| formula | symmetry | system | method | remark | result |
|---|---|---|---|---|---|
| TiTaC2 | P4/mmm | - | PBE | - | electronic density of states near the Fermi level (within about 0.2 eV) 0.301 states/eV per atom; mean magnitude of the group velocity on the Fermi surface 6.911 10⁵ m/s; modulus of rigidity (Hill average) 217.0 GPa; Young's modulus (Voigt–Reuss–Hill average) 521.2 GPa; c11 571.0 GPa; c12 183.2 GPa |
| potassium tungsten oxide K3W4O12 | Im-3m | external pressure of 12 GPa | r2SCAN | - | mean atomic volume 11.8 A^3/atom |
| Mg-Tl-In compound Mg10TlIn | C2 | under biaxial strain of -2.4% in the (001) plane | PBE | - | mean atomic volume 22.6 A^3/atom |
| ordered Ge0.5Si0.5O2 | C2 | (001)-plane biaxial strain: +4.5%, cell clamped out of plane | HSE06@PBE | - | theoretical direct band gap 5.970 eV |
| epsilon-Ag3Sn | Pmmn | +2.4% biaxial strain in the (010) plane, other dimensions held | CHGNet 0.3.0 (machine-learned potential) | - | strain energy per atom 9.654 meV atom⁻¹; mean in-plane stress σ∥ (positive = tensile) 2.974 GPa |
| vanadium niobium tantalum carbide V2NbTa2C5 | Cm | - | PET-MAD-S 1.6 (machine-learned potential) | - | mean atomic volume 10.4 A^3/atom |
| rutile WO2 | - | under biaxial strain of +2.4% in the (001) plane | LDA | doubtful | electronic density of states near the Fermi level (within about 0.2 eV) 0.230 states/eV per atom |
| InGa2As2P | P3m1 | - | PBE | - | density 4.885 g/cm3; mean NN distance 2.466 Å; length of lattice vector a 4.116 Å; unit-cell parameter c 10.08 Å; average of the 4 shortest interatomic distances from the P site 2.505 Å |